{"compound": "MnRu3", "space_group": "P63/mmc, #194", "method": "r2SCAN", "colour CIELAB (L*)": 86, "colour CIELAB (a*)": -1, "colour CIELAB (b*)": -2, "colour CIELAB (C*)": 2}